Compound, Symmetry, System, Functional, Remark, Result
ZrCdMg2, "P4/mmm, no. 123", -, GGA-PBEsol, -, lowest optical phonon at the zone centre (negative if imaginary) 118.1 cm⁻¹
WNi3, "P6_3/mmc, no. 194", -, PET-OMat-S (machine-learned potential), -, lowest optical phonon at the zone centre (negative if imaginary) 93.75 cm⁻¹
Mn2PbAl, P4/mmm, -, GGA-PBEsol, -, lowest optical phonon at the zone centre (negative if imaginary) 60.55 cm⁻¹
KBaAs, "F-43m, no. 216", -, CAM-B3LYP, -, lowest optical phonon at the zone centre (negative if imaginary) 106.8 cm⁻¹
BaMgF2, R-3m, -, DFT-LDA, -, lowest optical phonon at the zone centre (negative if imaginary) 78.34 cm⁻¹
Sc4Li3Zn, "P4/mmm, no. 123", -, GGA-PBEsol, -, lowest optical phonon at the zone centre (negative if imaginary) 76.02 cm⁻¹
LaCaPO, "R-3m, no. 166", -, MACE-MPA-0 (machine-learned potential), -, lowest optical phonon at the zone centre (negative if imaginary) 76.20 cm⁻¹
ScTaCo4Ga2, "P-6m2, no. 187", -, MACE-MPA-0 (machine-learned potential), -, lowest optical phonon at the zone centre (negative if imaginary) 92.35 cm⁻¹
LaGa2Si2, "P-3m1, no. 164", -, WC, -, lowest optical phonon at the zone centre (negative if imaginary) 84.34 cm⁻¹
LuFeSi, "Cmcm, no. 63", -, PET-OMat-S (machine-learned potential), -, lowest optical phonon at the zone centre (negative if imaginary) 95.11 cm⁻¹
C2H3P, "Cmc2_1, no. 36", external pressure of 4.5 GPa, HSE06+D3, -, lowest optical phonon at the zone centre (negative if imaginary) 103.6 cm⁻¹
UPd4Al, "F-43m, no. 216", -, GGA-PBEsol, -, lowest optical phonon at the zone centre (negative if imaginary) -93.77 cm⁻¹
CuGa2PSe2, "I-4m2, no. 119", -, GGA-PBEsol, -, lowest optical phonon at the zone centre (negative if imaginary) 59.86 cm⁻¹
InSnO3, P-31m, -, SevenNet-0 (machine-learned potential), -, lowest optical phonon at the zone centre (negative if imaginary) 85.29 cm⁻¹
Sc6AsP4Bi, "C2/m, no. 12", -, MACE-MPA-0 (machine-learned potential), -, lowest optical phonon at the zone centre (negative if imaginary) 90.28 cm⁻¹
MoCr4Mg, "F-43m, no. 216", -, HSE, -, lowest optical phonon at the zone centre (negative if imaginary) 201.6 cm⁻¹
CsRbSn2O3, "R-3m, no. 166", -, GGA-PBEsol, -, lowest optical phonon at the zone centre (negative if imaginary) 49.65 cm⁻¹
Sn3CdS4, P-43m, -, GGA-PBEsol, -, lowest optical phonon at the zone centre (negative if imaginary) -113.3 cm⁻¹; onset of strong absorption (10 per μm) 1.458 eV; reflectance at 589 nm 28.84 %; refractive index at 589 nm 2.867; extinction coefficient at 589 nm 1.079; refractive index at 193 nm 1.014
In5Ga2P5As2, "Imm2, no. 44", -, SevenNet-0+D3(BJ) (machine-learned potential), -, lowest optical phonon at the zone centre (negative if imaginary) 33.34 cm⁻¹
ZnGaSnAs3, Imm2, -, GGA-PBEsol, -, lowest optical phonon at the zone centre (negative if imaginary) 51.36 cm⁻¹
Hg2ZnSe2Te, "I-4m2, no. 119", -, Stillinger-Weber (force field), -, lowest optical phonon at the zone centre (negative if imaginary) 47.40 cm⁻¹
C10H12Br2CuN4O2, "P-1, no. 2", external pressure of 1 GPa, rVV10, -, lowest optical phonon at the zone centre (negative if imaginary) 44.68 cm⁻¹
Ta2MoFe, "Fm-3m, no. 225", -, MACE-MPA-0 (machine-learned potential), -, lowest optical phonon at the zone centre (negative if imaginary) 143.4 cm⁻¹
ordered MnSe0.5Te0.5, "P3m1, no. 156", -, GGA-PBEsol, not the ground state, lowest optical phonon at the zone centre (negative if imaginary) 37.15 cm⁻¹